Calculated properties

An O atom (of a hydroxyl; neighbours Zn at 2.05 Å (which has 5 O), Zn at 2.09 Å (5 O), In at 2.27 Å (6 O); H at 1.014 Å; 1.01 Å from the defect) at interstitial H (charge -1; as a hydroxyl; nearest metals Zn at 2.2 Å, In at 2.4 Å, In at 2.6 Å, Zn at 2.7 Å and Zn at 2.8 Å) in a-In–Ga–Zn–O with cation ratio In:Ga:Zn = 2:1:3 was studied in r2SCAN ΔSCF (remark: a learned potential made the glass; it may ionize in a larger cell; metals trap two of the electrons, and in HSE06 such forms are almost never as stable as charge +1; without the cell's charged background, about 0.2 eV higher per unit of positive charge), where its core-level O 1s binding-energy shift (relative to its element's mean in the defect-free film) equals 0.81 eV.
A C–Ta defect pair (CO–TaZr) in monoclinic zirconium(IV) oxide [P2₁/c, no. 14] (charge 0, spin 1/2, on the O site with 4 Zr at a mean 2.21 Å, about C1 symmetry, nucleus: C with 1 Ta at 2.04 Å and 3 Zr at 2.25 to 2.35 Å, part of the defect and with the most spin) was studied in DD-PBE0 on HSE06 geometries (remark: this charge is never the stable one), where its isotropic ¹³C hyperfine coupling a equals 27.9 MHz, its axial ¹³C hyperfine coupling b (A∥ = a + 2b) equals 57.0 MHz and its net spin on the atom (in its Voronoi cell) equals 0.684 electrons.
Within ωB97X-D3(BJ), gaseous RuH(CH2CHCH2)2(CH3) (remark: a species has a lower, rearranged form) is found to have a dipole moment of 1.38 D.
A N–vacancy defect pair (NO–VO) in monoclinic hafnium(IV) oxide (4-fold Hf-coordinated O site (mean distance 2.20 Å) and 4-fold Hf-coordinated O site (mean distance 2.20 Å), total magnetic moment 0 μB for q = -1 and 1 μB for q = -2, metastable configuration for q = -2) was studied in DD-r2SCAN (remark: the pair isn't bound at some charges; from an extrapolated curve; such values missed their lab check), where its relaxation energy (charge -2, from the geometry of charge -1) equals 0.74 eV and its Huang Rhys factor (charge -2, from the geometry of charge -1) equals 19.
A Hf–Ti defect pair (HfAl–TiAl) in 2H-aluminium nitride (charge -1, spin 3/2, about C1 symmetry, nucleus: N with 4 Al at 1.87 to 1.92 Å, 3.53 Å from the atom with the most spin) was studied in HSE06 (remark: the ground state is unsure), where its net p spin on the atom (in its PAW sphere) equals 0.014 electrons.
Within HSE06 on r2SCAN geometries, an In atom (bonded to 5 O; 3.99 Å from the defect) (the higher in coupling of 2 such) at an O vacancy holding two H (charge 0; as two H on metals; the missing O was bonded to 2 In and 2 Zn; nearest metals In at 2.1 Å, Zn at 2.3 Å, In at 2.4 Å, Zn at 2.6 Å and Zn at 3.7 Å) in a-In–Ga–Zn–O with cation ratio In:Ga:Zn = 5:1:3 (remark: such values missed their lab check, which had only other elements; a learned potential made the glass; the sign means little, as η is near 1) is found to have a quadrupole coupling C_Q of ¹¹⁵In of 234 MHz.
substitutional Ag at the Rh site of the Σ5 (310)[001] symmetric tilt grain boundary in CsCl-type RhAl (1 solute atom per 0.84 nm²) was studied in r2SCAN (remark: not checked against measurements), where its segregation energy from a substitutional site in bulk RhAl (negative if bound) (most stable site) equals -1.45 eV.
the reaction Ti(N(CH3)2)2Cl2* + SiH3* → Ti(N(CH3)2)2Cl* + SiH3Cl* on Si/Ti-terminated C54-TiSi2(131) (axes a < b < c) was studied in RPBE//rev-vdW-DF2 (remark: this method puts whole depositions too far uphill), where its reaction energy (each species adsorbed separately) equals -0.11 eV.
B on Ga's site next to In on Ga's site in wurtzite GaN [P63mc] (charge 0, C1 symmetry, local vibrational mode: the 7th highest of 7 found about its light atoms, in a phonon gap) was studied in r2SCAN (remark: its lab check passed, but had no case like this; the defect has a further local mode, which wasn't calculated), where its harmonic wavenumber equals 455 cm-1 and its harmonic wavenumber (¹⁰B in place of ¹¹B at the defect's B) equals 459 cm-1.
Within r2SCAN, a Zn atom (bonded to 4 O at 1.94 to 2.01 Å) in a-InZnO (In:Zn = 1:5) (sample 4, generated by quenching, no defect introduced) (remark: such values missed their lab check; a learned potential made the glass) is found to have a quadrupole coupling C_Q of ⁶⁷Zn of 21.6 MHz and a field-gradient asymmetry η of 0.24.
Within HSE06 on r2SCAN geometries, an In atom (bonded to 6 O; 2.46 Å from the defect) at an O vacancy holding two H (charge +2; as one H on metal and a hydroxyl; the missing O was bonded to 2 Ga; nearest metals Ga at 1.8 Å, Ga at 2.0 Å, Ga at 2.7 Å, In at 3.3 Å and In at 3.5 Å) in a-InGaO (In:Ga = 1:2) (remark: such values missed their lab check, which had only other elements; a learned potential made the glass) is found to have a quadrupole coupling C_Q of ¹¹⁵In of 191 MHz.
An ordered alloy with tungsten at a site fraction x = 1/16 on the copper sublattice of copper [Fm-3m, no. 225] (Cu₁₅W, no net charge, symmetry Im-3m, stretched along [110], other stresses zero) was studied in RPBE, where its true tensile stress (at 8.1% tensile strain) equals 3.93 GPa, its true tensile stress (at 8.8% tensile strain) equals 3.76 GPa and its true tensile stress (at 10% tensile strain) equals 3.20 GPa.
Within G0W0 from r2SCAN + r2SCAN relaxation energies, Au substituting for Bi (AuBi) in Aurivillius-phase strontium bismuth tantalum oxide [Cmc2₁, no. 36] (remark: spin-orbit coupling matters here, and is left out; less sure for a partly filled d or f shell; the carriers may be the host's own; a charge may not be stable; the host's gap is unsure; not converged with the cell's size; not checked against measurements) is found to have a transition level above valence band (+3/0) of 0.70 eV.
Within rev-vdW-DF2, CH₃NH₂(ads) on Pt(111) is found to have a zero-point energy change on adsorption of 0.1 eV, a net Bader charge on the adsorbate of 0.29 e, a work function change on adsorption (one adsorbate per 1.29 nm²) of -0.99 eV and a highest harmonic wavenumber of the adsorbate of 3385 cm-1.
The reaction O-SiH2(NHtBu)* + HCOOH → O-SiH2(O2CH)* + tBuNH2 (co-reactant's ligand exchange; following O-H* + SiH2(NHtBu)2 → O-SiH2(NHtBu)* + tBuNH2; the grafted Si is bonded to one O of the surface) on α-cristobalite SiO₂(101) with a single-silanol surface concentration of 4.9 × 10¹⁴ cm⁻² (in-plane supercell area of 1.63 nm²) was studied in r2SCAN+rVV10 (remark: this method missed its lab check on barriers; a barrierless path may exist; a higher saddle may lie on the way; a lower path may exist; the by-product is still bonded; the saddle covers only a later part of the step; the saddle covers only part of the step), where its reverse barrier (from the adsorbed products) equals 0.02 eV.
Within r2SCAN + one-dimensional multiphonon theory with HSE06 coupling, a Mg–vacancy defect pair (MgHf–VO) in hafnium zirconate [Pc, no. 7] (O position, neighbour shell 2 Hf + 2 Zr averaging 2.19 Å, spin moment 1 μB at q = -1, 0 μB at q = -2, metastable at q = -1) (remark: depends on where the coupling is taken; such values missed their lab check badly, and real capture can be far faster) is found to have a direct multiphonon capture cross-section at 300 K (electron capture at charge -1) of 6.9e-17 cm².
Within HSE06 on r2SCAN+rVV10 geometries, ZnO (wurtzite), Na content 4.17% and Y content 4.17% of cation sites (σ = 0, Zn₄₄Na₂Y₂O₄₈ SQS (one configuration), lowest path found for P reversal of 48 f.u., no constraint on the path) is found to have a calculated band gap (at the transition state) of 2.66 eV.
Within PBE0-D3(BJ)//ωB97X-D3(BJ), the gas-phase ion-pair formation e⁻ + Nb(O)HEt2 → Nb(O)Et2⁺ + H⁻ + e⁻ (remark: not checked against measurements) is found to have a thermochemical threshold energy at 0 K of 8.72 eV.
the Si–O bond-breaking reaction of H₃PO₄ with the titanium silicate cluster SiF₃-OTi(OH)₃ in water (extra explicit waters: 3, etchant: 1 M, mechanism: associative) was studied in B3LYP-D4/C-PCM (remark: this method missed its lab check; the vibrations don't confirm a saddle; the metal has fewer neighbors than in many solids, so may react far more easily than its film; the metal may hold too few waters; forms with a further bridge, which can be much lower, were left out), where its Gibbs energy rise at 25 °C (between the two points that set ωB97M-V's barrier) equals 50.0 kJ/mol.
Within HSE06 on r2SCAN+rVV10 geometries, Hf₀.₅Zr₀.₅O₂ + 3.12 at.% Ba + 3.12 at.% W (cation basis), orthorhombic Pbca, antipolar (fully relaxed Hf₁₅Zr₁₅BaWO₆₄ supercell, one special quasi-random structure) (remark: not checked against measurements) is found to have a highest filled level relative to the polar Pca21 phase's (aligned at the anions) of 0.13 eV and a lowest empty level relative to the polar Pca21 phase's (aligned at the anions) of -0.06 eV.
The O atom (of those within 4 Å) whose 1s level changes most at an O vacancy (charge 0) in a-In–Ga–Zn–O with cation ratio In:Ga:Zn = 2:1:2 was studied in LAK with a full core hole on r2SCAN geometries (remark: such values missed their lab check; a learned potential made the glass; some sites may ionize in a larger cell; some sites include a lasting rearrangement of the glass), where its shift of the centroid of the O K-edge absorption (relative to the same atom without the defect, mean over 27 sites) equals -0.01 eV, its shift of the centroid of the O K-edge absorption (relative to the same atom without the defect, lowest of 27 sites) equals -0.40 eV, its shift of the centroid of the O K-edge absorption (relative to the same atom without the defect, highest of 27 sites) equals 0.44 eV, its scatter (1σ) of the shift of the centroid of the O K-edge absorption (over 27 sites) equals 0.19 eV and its shift of the centroid of the O K-edge absorption (relative to the same atom without the defect, mean over the 5 sites where it's bonded to 2 In, 1 Ga and 1 Zn) equals -0.13 eV.
Within HSE06, a Sb–Zn defect pair (SbSi–ZnSi) in diamond cubic elemental silicon (total spin moment of 1 μB in the 0 charge state and 0 μB in the -1 charge state) is found to have a transition level above valence band (0/-1) of 0.30 eV and a transition level below conduction band (0/-1) of 0.84 eV.
N diffusion in bulk hcp Ti was studied in RPBE (remark: the same calculation in r2SCAN missed its lab check), where its activation energy including any defect formation equals 2.30 eV.
A C atom (bonded to O and Co; one of 2 alike) of intact adsorbed CoCp(CO)2 on bare Al(111) (coverage 0.91 per nm²) was studied in PBEsol ΔSCF on r2SCAN+rVV10 geometries (remark: its lab check passed, but had no case like this; partly dissociated, with a bond stretched by over 18%), where its core-level C 1s binding energy (from the Fermi level, calibrated to one measured line) equals 286.19 eV.
Within r2SCAN, vacancy-mediated migration of vanadium in molybdenum hemicarbide [Pbcn, no. 60] (replacing molybdenum, paired with a molybdenum vacancy, with a < c < b) (remark: a structure wasn't relaxed in its final electronic state) is found to have a Bader charge of V (at the transition state) of 1.16 e, a magnetic moment of V (at the transition state) of 0 μB, a relaxation volume (at the transition state) of -10.4 Å³, a shortest V-C distance (at the transition state) of 2.02 Å and a shortest V-Mo distance (at the transition state) of 2.53 Å.
Within DD-PBE0 + transition-state theory with r2SCAN prefactors, an O vacancy holding one H in amorphous In-Sn-Zn oxide (In:Sn:Zn = 4:1:1) (mean over sites) (remark: a learned potential made the glass; not checked against measurements; in r2SCAN it would probably ionise first at some sites) is found to have a log10 of the lowest-barrier hop's rate per second (charge +1, from H on metal to a hydroxyl, at 100 °C) of 1.2, a log10 of the lowest-barrier hop's rate per second (charge +1, from H on metal to a hydroxyl, at 250 °C) of 4.7 and a log10 of the lowest-barrier hop's rate per second (charge +1, from H on metal to a hydroxyl, at 400 °C) of 6.7.
Within r2SCAN+rVV10, MeOH adsorbed on hydroxylated α-Al2O3(0001), with 5.1 terminal OH and 5.1 bridging OH per nm² (coverage 0.73 per nm², intact) (remark: a bond of the surface opens) is found to have a shortest bond from adsorbate O to surface Al of 1.97 Å, a shortest hydrogen bond (O-H···O, from the adsorbate's H to the acceptor) of 1.96 Å, a largest change in C-O bond length on adsorption of 0.027 Å, a largest change in O-H bond length on adsorption of 0.027 Å and a largest change in C-H bond length on adsorption of -0.009 Å.
Pd substituting for Ga (PdGa) in CuAu-type InGaAs₂ (ordered alloy, ground-state structure in each charge state) was studied in HSE06 (remark: the spin is unsure; not checked against measurements), where its transition level above valence band (0/-1) equals 0.35 eV, its pressure coefficient of the transition level's height above the valence band (0/-1) equals 0 meV/GPa and its pressure coefficient of the transition level's depth below the conduction band (0/-1) equals 104 meV/GPa.
a layer of adsorbed COD on the Ir(100) slab (1.86 nm² cell, cod: 1,5-cyclooctadiene) was studied in optB88-vdW//rev-vdW-DF2 (remark: not checked against measurements; a forced packing, past saturation), where its mean adsorption energy per adsorbate (negative if bound) (3.8 per nm²) equals -1.51 eV and its mean adsorption energy per adsorbate (negative if bound) (4.3 per nm²) equals -0.78 eV.
an adlayer of atomic P on Al/Cu-terminated η2-CuAl(001) (axes b < c < a) (1.23 nm² cell) was studied in rev-vdW-DF2 (remark: not checked against measurements), where its mean formation energy per adsorbate (0.8 per nm², against PH3(g) and H2(g)) equals -1.37 eV, its mean formation energy per adsorbate (2.4 per nm², against PH3(g) and H2(g)) equals -1.24 eV, its mean formation energy per adsorbate (4.1 per nm², against PH3(g) and H2(g)) equals -1.14 eV and its mean formation energy per adsorbate (4.9 per nm², against PH3(g) and H2(g)) equals -1.12 eV.
An O atom (bonded to 4 Zn; 3.26 Å from the defect) at interstitial H (charge -1; as H on metal; nearest metals Zn at 1.6 Å, Zn at 1.7 Å, Zn at 2.5 Å, Zn at 3.0 Å and Ga at 3.0 Å) in amorphous Ga-Zn oxide (Ga:Zn = 1:5) was studied in r2SCAN (remark: not checked against measurements; a learned potential made the glass; usually not the lowest form at this charge; includes a lasting rearrangement of the glass; without the cell's charged background, about 0.2 eV higher per unit of positive charge; with the core hole its sign may differ), where its initial-state O 1s binding-energy shift (relative to its element's mean in the defect-free film) equals -0.09 eV and its initial-state O 1s binding-energy shift (relative to the same atom without the defect) equals -0.06 eV.
Mg on Al's site next to N on O's site in rhombohedral LaAlO3 [R-3c] (charge +2) was studied in r2SCAN (remark: such values missed their lab check), where its initial-state O 1s binding-energy shift from the perfect crystal (one atom 2.3 Å from the defect's centre) equals -0.11 eV, its initial-state O 1s binding-energy shift from the perfect crystal (one atom 2.4 Å from the defect's centre, the lower in value of 2 sorts there) equals 0.02 eV, its initial-state O 1s binding-energy shift from the perfect crystal (one atom 2.4 Å from the defect's centre, the higher in value of 2 sorts there) equals 2.83 eV, its initial-state O 1s binding-energy shift from the perfect crystal (one atom 2.5 Å from the defect's centre) equals 0.09 eV, its initial-state O 1s binding-energy shift from the perfect crystal (one atom 2.6 Å from the defect's centre) equals 0.07 eV and its initial-state O 1s binding-energy shift from the perfect crystal (one atom 2.8 Å from the defect's centre) equals 2.77 eV.